At the WC level, ScTi2Al4 in I4/mmm shows a DOS within ~0.2 eV of EF of 0.955 states/eV per atom.